Compound & System & Theory & Remark & Result \\
\hline
intermediate species in the vapor-phase ligand exchange of IrHF$_{5}$ with BH$_{3}$ producing IrH$_{2}$F$_{4}$ and BH$_{2}$F & quartet, whose only reacting bonds are the old B-H and the new B-F & ωB97X-D3(BJ) & - & iridium–fluorine distance for the bond that the reaction cleaves 2.37 Å; Mayer bond order of the Ir–F bond broken in the reaction 0.08; boron–hydrogen distance for the bond that the reaction cleaves 1.29 Å; Mayer bond order of the B–H bond broken in the reaction 0.66; Ir-H internuclear distance for the bond formed in going from reactants to products 3.41 Å; Ir-H Mayer bond order (bond formed by the reaction) 0.00 \\
gas-phase abstraction Sc(acac)3 + H → Sc(CH3C(O)CHC(CH2)O)(acac)2 + H2 & acac: acetylacetonate & transition-state theory with Eckart tunneling on r2SCAN-D4//ωB97X-D3(BJ) & not checked against measurements & log10 of the high-pressure-limit rate constant (cm³ molecule⁻¹ s⁻¹) at 100 °C -10.3; log10 of the high-pressure-limit rate constant (cm³ molecule⁻¹ s⁻¹) at 200 °C -10.3; log10 of the high-pressure-limit rate constant (cm³ molecule⁻¹ s⁻¹) at 300 °C -10.2; log10 of the high-pressure-limit rate constant (cm³ molecule⁻¹ s⁻¹) at 400 °C -10.1 \\